Computed values

Ir3Ru2Ti3Si2O20 (Cmmm) by r²SCAN+U (remark: the magnetic order is undecided) → net magnetization 0.0 μB/atom
InSn3Sb (Cm) by r²SCAN+rVV10 → net magnetization 0.0 μB/atom
Ni5SrSi3 (Cmcm) by DFT-r2SCAN → net magnetization 0.0 μB/atom
CoHfS3 (C2/m) by r²SCAN+rVV10 → net magnetization 0.0 μB/atom
ReSr2O4 (I4/m) by DFT-HSE06 → net magnetization 0.0 μB/atom
TiCu2O4 (P2) by DFT-r2SCAN → net magnetization 0.0 μB/atom
HfInScS5 (R3m) by r²SCAN+rVV10 → net magnetization 0.0 μB/atom
Ni5Li3OF11 (P1) by r²SCAN+U → net magnetization 0.1 μB/atom
Al4ZnCu2Fe3 (Pmmm) by DFT-r2SCAN → net magnetization 0.0 μB/atom
Ru2SrTe5 (P21/c) by DFT-r2SCAN → net magnetization 0.0 μB/atom
CaNa2O2 (I-42d) by DFT-r2SCAN → net magnetization 0.0 μB/atom
Mn2F5 (Cmmm) by r²SCAN+U → net magnetization 0.0 μB/atom
CrBaS3 (Immm) by DFT-r2SCAN → net magnetization 0.0 μB/atom
Ag2CsF5 (C2/c) by DFT-r2SCAN → net magnetization 0.0 μB/atom
PtFeSi (Pnma) by DFT-r2SCAN → net magnetization 0.0 μB/atom
Sn3In2Si2 (Cmcm) by DFT-r2SCAN → net magnetization 0.0 μB/atom